Computed values

stannite CuZn2InS4, elements: metals | r²SCAN+rVV10 | lowest energy change on exchanging the positions of two dissimilar atoms: 0.26 eV
YbRu in Pm-3m | r2SCAN | maximum atomic magnetic moment μ_max: 0.64 μ_B | volume magnetization μ0M: 0.00 T | absolute DOS spin polarization at EF: 0.00 % | ferromagnetic stabilization energy relative to the lowest competing magnetic order: -11 meV per magnetic atom
tetragonal Ga2GeTe in I-42d | HSE06 with spin-orbit coupling | computed bandgap energy: 0.93 eV
triclinic CaCrP2O7 in P-1 | Boltzmann equation in r²SCAN+U | relative contribution of phonon coherences to the lattice thermal conductivity at 300 K (BTE, r2SCAN+U): 22.72 % | mean relative phonon linewidth at 300 K (BTE, r2SCAN+U): 3.38 %
rhombohedral HgIn in R-3m, spin-restricted | r²SCAN+rVV10 | E_f: -0.03 eV/atom
tetragonal GaSn2Sb in I-42d | r²SCAN+rVV10 | phonon mean free path at which the normalized cumulative κL reaches 0.5 (BTE with r2SCAN, T = 300 K): 263.5 nm | four-phonon scattering rate of heat-carrying phonons normalized to their total rate at 300 K (Boltzmann equation, r2SCAN functional): 14.7 %
hexagonal Li8TiS6 in P6_3cm | r2SCAN | mean atomic volume: 18.2 Å3/atom
hexagonal Ta3GaC2 in P6_3/mmc | HSE06, intrinsic part, bands filled at 300 K | spin Hall conductivity (HSE06): -652 ħ/e S/cm | SHC for spin along the spin-current direction (HSE06): 311 ħ/e S/cm
tetragonal strontium disulfide (SrS2) in I4/mcm | r2SCAN | density: 3.49 g/cm³ | energy above the convex hull of competing phases: 22 meV atom⁻¹ | atomisation energy per atom: 4.19 eV/atom
hexagonal Zr4AlC3 in P6_3/mmc, (0001) surface | r2SCAN | surface energy σ: 1.93 J m⁻²
monoclinic MgZn2Te3 in Cc, (010) surface | r²SCAN+rVV10 | surface energy σ: 0.44 J m⁻²
orthorhombic Cu2SnTe2S in Imm2 | r2SCAN | spin polarization of the current (negative for minority spin): 0.00 %
Ca3WO6 in R-3 | r2SCAN | shear modulus G: 53 GPa | elastic modulus (E): 138 GPa
K3Tl3Bi2 in Cmcm | r2SCAN | density: 5.83 g/cm³ | energy above the convex hull of competing phases: 15 meV atom⁻¹ | atomisation energy per atom: 2.00 eV/atom
triclinic Li2Fe3F8 in P-1 | HSE06 | net spin moment: 0.31 μB per atom
Y6OsO12 in R-3 | r2SCAN | density: 5.93 g/cm³ | energy above the convex hull of competing phases: -17 meV atom⁻¹ | atomisation energy per atom: 6.84 eV/atom